Simulation summary

amorphous InGaO_x (In/Ga = 3/1), Ga atom (bonded to 4 O; 3.45 Å from the defect) at an O vacancy (charge 0; the missing O was bonded to 3 In and 1 Ga; nearest metals Ga at 1.6 Å, In at 2.0 Å, In at 2.3 Å, In at 2.7 Å and Ga at 3.4 Å); HSE06 on r2SCAN geometries (remark: such values missed their lab check; a learned potential made the glass; it may ionize in a larger cell); gallium-71 quadrupolar coupling C_Q: 12.4 MHz
amorphous GaZnO_x (Ga/Zn = 1/2), O atom (bonded to 2 Ga and 1 Zn; 3.29 Å from the defect) at an O vacancy (charge +2; the missing O was bonded to 1 Ga and 3 Zn; nearest metals Zn at 2.3 Å, Zn at 2.8 Å, Zn at 3.3 Å, Zn at 3.3 Å and Zn at 3.6 Å); LAK on r2SCAN geometries (remark: such values missed their lab check; a learned potential made the glass; includes a lasting rearrangement of the glass); ¹⁷O NMR quadrupolar coupling parameter C_Q: 4.09 MHz
α-quartz SiO2 (P3221), N on O's site next to interstitial Li, net spin 1 μB at charge -1 and 0 μB at charge -2, in a metastable form at charge -2; HISS (remark: one charge is never the lowest (negative U); the pair isn't bound at some charges; this method missed its lab check); E(2-/1-) - E_VBM: 8.10 eV; E_CBM - E(2-/1-): 0.88 eV
amorphous InZnO_x (In/Zn = 1/3), Zn atom (bonded to 4 O at 1.87 to 2.10 Å), defect-free, quenched sample 6; DFT-r2SCAN (remark: such values missed their lab check; a learned potential made the glass); ⁶⁷Zn quadrupolar coupling constant C_Q: 30.3 MHz; asymmetry parameter of the nuclear quadrupole interaction: 0.52
C (Fd-3m, #227), substitutional Be atom paired with a substitutional O atom (Be_C–O_C), net spin 1 μB at charge +1 and 0 μB at charge 0; HSE06 + one-dimensional multiphonon theory (remark: from an extrapolated curve; such values missed their lab check badly, and real capture can be far faster); hole capture cross-section σp at 300 K via direct multiphonon emission, defect charge q = 0 before capture: 2.7e-14 cm²; hole capture cross-section σp at 150 K via direct multiphonon emission, defect charge q = 0 before capture: 3.8e-14 cm²; hole capture cross-section σp at 450 K via direct multiphonon emission, defect charge q = 0 before capture: 2.2e-14 cm²; direct multiphonon rate coefficient for hole capture at T = 300 K into the defect with initial charge q = 0: 4e-07 cm³/s; Ea(σp) near 300 K, q = 0 before capture: -0.01 eV
AlTi (P4/mmm, #123), L10 structure, in hydrostatic tension; DFT-r2SCAN (remark: run without spin, though a magnetic state lies lower at the highest stress); ΔV/V0 at an average linear strain of 0.8%: 2.4 %; ΔV/V0 at an average linear strain of 2%: 6.1 %; ΔV/V0 at an average linear strain of 4%: 12.5 %; ΔV/V0 at an average linear strain of 6%: 19.1 %; ΔV/V0 at an average linear strain of 8%: 26.0 %; ΔV/V0 at an average linear strain of 10%: 33.1 %
fluorinated MgO(111) (13.1 nm⁻² bridging F) after adsorption of 6.6 nm⁻² HF, reaction HF(g) → HF(surface, split or whole), 0.92 nm² cell; rev-vdW-DF2//r2SCAN+rVV10 (remark: not checked against measurements; a rebuilt layer, which a real surface needn't reach); integral reaction energy at this coverage, averaged from zero coverage: -1.19 eV; mean differential reaction energy over the coverage step from 4.4 per nm² to this coverage: -1.53 eV
amorphous In-Ga-Zn-O (In:Ga:Zn = 5:1:6), H atom (of a hydroxyl; nearest O at 0.991 and 1.85 Å; its O has In at 2.12 Å (which has 5 O), In at 2.14 Å (5 O), In at 2.63 Å (6 O)) at interstitial H (charge +1; as a hydroxyl; nearest metals Ga at 2.6 Å, In at 2.7 Å, In at 2.8 Å, In at 2.9 Å and Zn at 3.3 Å); HSE06 on r2SCAN geometries (remark: such values missed their lab check, which had only other elements; a learned potential made the glass); C_Q(²H): 0.221 MHz; asymmetry parameter of the nuclear quadrupole interaction: 0.04
amorphous In-Ga-Zn-O (In:Ga:Zn = 1:4:1), Ga atom (bonded to 5 O; to 4 O without the defect; 3.46 Å from the defect) at an O vacancy (charge +2; the missing O was bonded to 1 In and 2 Ga; nearest metals In at 1.8 Å, Ga at 2.2 Å, Ga at 2.5 Å, In at 3.2 Å and Ga at 3.5 Å); LAK on r2SCAN geometries (remark: such values missed their lab check; a learned potential made the glass; includes a lasting rearrangement of the glass); gallium-71 quadrupolar coupling C_Q: 22.2 MHz
polar orthorhombic (Pca21) HfO2 with Y on 6.25% of the cation sites and compensating vacancies on 1.56% of the O sites, (001) film at -3% biaxial strain, one quasi-random Hf30Y2O63 cell, lowest unconstrained path found for polarization reversal in 32 formula units; r2SCAN+rVV10; transition-state volume per cation: 32.31 Å^3; calculated energy band gap (at the transition state): 3.91 eV
polar orthorhombic (Pca21) Hf0.5Zr0.5O2 with Zn on 3.12% of the cation sites and compensating vacancies on 1.56% of the O sites, clamped to the polar phase's (001) plane at -2% biaxial strain, in its own lowest orientation, one quasi-random Zr16Hf15ZnO63 cell; DFT-r2SCAN (remark: not checked against measurements); energy relative to the polar orthorhombic Pca2_1 film: -23.2 meV per formula unit
aqueous cleavage of the Si-O bond of Si(OH)3-OGe(OH)3 (a cluster model of SiGe's oxide) by two HF, 3 further explicit waters, etchant at 1 mol/L, its parts already together, associative path; ωB97M-V/SMD//B3LYP-D4 (remark: this method missed its lab check; a lower path may exist); ΔE‡_elec(gas) contribution to ΔG‡ (25 °C): -27.7 kJ/mol; ΔΔG‡_solv (continuum model, 25 °C): -3.4 kJ/mol; vibrational zero-point term in the activation Gibbs energy at T = 25 °C: 17.7 kJ/mol; thermal enthalpy contribution to ΔG‡ at 25 °C: -6.0 kJ/mol; −TΔ‡S (25 °C): 70.4 kJ/mol